Computed values

compound & space group & method & result \\
\hline
tetragonal V8N & No. 136 & r2SCAN & calculated density 6.284 g/cm³; average nearest-neighbour interatomic distance 2.196 Å; cell length a 8.675 Å; unit-cell edge length c 2.960 Å; avg. distance from N to its 6 NNs 1.991 Å \\
triclinic Au3Sn3BiSb2 & No. 1 & r2SCAN & calculated density 9.901 g/cm³; average nearest-neighbour interatomic distance 2.766 Å; cell length a 6.742 Å; b-axis length 6.854 Å; unit-cell edge length c 6.911 Å; avg. distance from Sb to its 4 NNs 2.805 Å \\
PbCd4Te5 & I4/m & r2SCAN & calculated density 7.304 g/cm³; average nearest-neighbour interatomic distance 3.011 Å; cell length a 9.698 Å; unit-cell edge length c 6.260 Å; avg. distance from Cd to its 6 NNs 3.069 Å \\
Zn3HgSe4 & Cm & r2SCAN & calculated density 6.081 g/cm³; average nearest-neighbour interatomic distance 2.480 Å; cell length a 15.19 Å; b-axis length 4.076 Å; unit-cell edge length c 7.088 Å; β (conventional cell) 117.5 ° \\
orthorhombic LaLuO2Bi2S4 & No. 74 & r²SCAN+D3(BJ) & calculated density 6.797 g/cm³; average nearest-neighbour interatomic distance 2.460 Å; cell length a 5.582 Å; b-axis length 5.590 Å; unit-cell edge length c 27.94 Å; avg. distance from Lu to its 4 NNs 2.192 Å \\
monoclinic Ag2AlInSe4 & No. 5 & HSE06 & calculated density 5.282 g/cm³; average nearest-neighbour interatomic distance 2.494 Å; avg. distance from In to its 4 NNs 2.600 Å; avg. distance from Al to its 4 NNs 2.400 Å \\
monoclinic AlGa7C6 & No. 6 & r2SCAN & calculated density 5.700 g/cm³; average nearest-neighbour interatomic distance 2.005 Å; cell length a 5.843 Å; b-axis length 3.374 Å; unit-cell edge length c 8.890 Å; β (conventional cell) 102.6 ° \\
orthorhombic Sc7Sn2Te2 & No. 44 & r2SCAN & calculated density 5.027 g/cm³; average nearest-neighbour interatomic distance 2.911 Å; cell length a 4.203 Å; b-axis length 14.02 Å; unit-cell edge length c 9.053 Å; avg. distance from Sn to its 9 NNs 3.007 Å \\
tetragonal LuNbO4 (lutetium niobate) & No. 141 & HSE06 & calculated density 6.497 g/cm³; average nearest-neighbour interatomic distance 1.900 Å; cell length a 7.165 Å; unit-cell edge length c 6.608 Å; avg. distance from Nb to its 4 NNs 1.831 Å \\
rhombohedral PdNi2RhO6 & No. 146 & r2SCAN & calculated density 6.984 g/cm³; average nearest-neighbour interatomic distance 1.981 Å; cell length a 5.044 Å; unit-cell edge length c 13.68 Å; avg. distance from Ni to its 6 NNs 2.013 Å \\
triclinic Ti4CN2 & No. 1 & r2SCAN & calculated density 4.995 g/cm³; average nearest-neighbour interatomic distance 2.062 Å; cell length a 5.752 Å; b-axis length 5.816 Å; unit-cell edge length c 5.978 Å; avg. distance from Ti to its 4 NNs 2.103 Å \\
triclinic LaY5Ni4Au4 & No. 1 & r2SCAN & calculated density 8.874 g/cm³; average nearest-neighbour interatomic distance 2.639 Å; cell length a 5.699 Å; b-axis length 7.697 Å; unit-cell edge length c 7.953 Å; avg. distance from La to its 8 NNs 3.044 Å \\
rhombohedral Nb2CrMo3 & No. 166 & r2SCAN & calculated density 8.938 g/cm³; average nearest-neighbour interatomic distance 2.695 Å; cell length a 5.232 Å; unit-cell edge length c 12.36 Å; avg. distance from Cr to its 6 NNs 2.554 Å; avg. distance from Mo to its 6 NNs 2.595 Å \\
monoclinic Ba3In2Sb4 & No. 12 & r2SCAN & calculated density 5.600 g/cm³; average nearest-neighbour interatomic distance 3.114 Å; cell length a 17.80 Å; b-axis length 4.775 Å; unit-cell edge length c 8.324 Å; β (conventional cell) 108.8 ° \\
orthorhombic La2Pd2Pt2AgGa3 & No. 24 & PBEsol & calculated density 10.32 g/cm³; average nearest-neighbour interatomic distance 2.653 Å; avg. distance from Pd to its 4 NNs 2.570 Å; avg. distance from Pt to its 4 NNs 2.574 Å \\
SrNiS3 & P63/mmc & r2SCAN & calculated density 3.966 g/cm³; average nearest-neighbour interatomic distance 2.459 Å; cell length a 6.398 Å; unit-cell edge length c 5.729 Å; avg. distance from S to its 2 NNs 2.274 Å \\
Co8Mn3AlGa4 & Pm-3m & r2SCAN & calculated density 8.487 g/cm³; average nearest-neighbour interatomic distance 2.460 Å; cell length a 5.691 Å; avg. distance from Mn to its 8 NNs 2.468 Å; avg. distance from Al to its 8 NNs 2.455 Å \\
Ta3NbPd8 & Immm & r2SCAN & calculated density 13.01 g/cm³; average nearest-neighbour interatomic distance 2.736 Å; cell length a 4.748 Å; b-axis length 8.418 Å; unit-cell edge length c 9.496 Å; avg. distance from Ta to its 10 NNs 2.759 Å \\
rhombohedral K4HfTi3S8 & No. 166 & r2SCAN & calculated density 3.636 g/cm³; average nearest-neighbour interatomic distance 2.661 Å; cell length a 7.273 Å; unit-cell edge length c 21.98 Å; avg. distance from Hf to its 6 NNs 2.556 Å; avg. distance from Ti to its 6 NNs 2.519 Å \\
monoclinic Be8Se5O3 & No. 8 & r2SCAN & calculated density 4.152 g/cm³; average nearest-neighbour interatomic distance 1.854 Å; cell length a 11.48 Å; b-axis length 6.690 Å; unit-cell edge length c 5.365 Å; β (conventional cell) 90.01 ° \\
monoclinic AgSbO2 & No. 11 & PBEsol & calculated density 6.401 g/cm³; average nearest-neighbour interatomic distance 2.037 Å; cell length a 5.796 Å; b-axis length 4.129 Å; unit-cell edge length c 6.346 Å; β (conventional cell) 116.6 ° \\
monoclinic MgHg3STe3 & No. 6 & PBEsol & calculated density 6.815 g/cm³; average nearest-neighbour interatomic distance 2.661 Å; cell length a 7.705 Å; b-axis length 4.495 Å; unit-cell edge length c 7.737 Å; β (conventional cell) 108.9 ° \\
orthorhombic Sc4Cu3AgO8 & No. 44 & r2SCAN & calculated density 4.812 g/cm³; average nearest-neighbour interatomic distance 1.939 Å; cell length a 3.224 Å; b-axis length 23.29 Å; unit-cell edge length c 5.575 Å; avg. distance from Cu to its 2 NNs 1.839 Å \\
orthorhombic Ba2HgAsP & No. 36 & HSE06 & calculated density 6.117 g/cm³; average nearest-neighbour interatomic distance 2.902 Å; cell length a 4.525 Å; b-axis length 17.19 Å; unit-cell edge length c 8.111 Å; avg. distance from As to its 2 NNs 2.971 Å \\